formula	symmetry	theory	result
Sc2ZrAs2	P4/mbm	r2SCAN meta-GGA	plasma energy ħω_p 2.41 eV; Fermi velocity vF (rms) 2.90 ×10⁵ m/s; resistivity–mean free path product (ρλ) 26.5 ×10⁻¹⁶ Ω m²; smallest intraband plasma frequency 2.14 eV; maximum Drude plasma frequency 2.86 eV; ρ0λ along the best axis 18.8 ×10⁻¹⁶ Ω m²
MgPt2SrZn	I-4m2, tetragonal	r2SCAN meta-GGA	plasma energy ħω_p 4.85 eV; Fermi velocity vF (rms) 7.33 ×10⁵ m/s; resistivity–mean free path product (ρλ) 16.2 ×10⁻¹⁶ Ω m²; smallest intraband plasma frequency 4.38 eV; maximum Drude plasma frequency 5.66 eV; ρ0λ along the best axis 12.1 ×10⁻¹⁶ Ω m²
CMn2Ti	P4/nmm, tetragonal	r2SCAN meta-GGA	plasma energy ħω_p 3.96 eV; Fermi velocity vF (rms) 4.27 ×10⁵ m/s; resistivity–mean free path product (ρλ) 14.0 ×10⁻¹⁶ Ω m²; smallest intraband plasma frequency 0.92 eV; maximum Drude plasma frequency 4.81 eV; ρ0λ along the best axis 9.54 ×10⁻¹⁶ Ω m²
Ba2ZrIrO6	Fm-3m	r2SCAN meta-GGA	plasma energy ħω_p 1.98 eV; Fermi velocity vF (rms) 2.43 ×10⁵ m/s; resistivity–mean free path product (ρλ) 31.9 ×10⁻¹⁶ Ω m²; spin polarisation of the current -100 %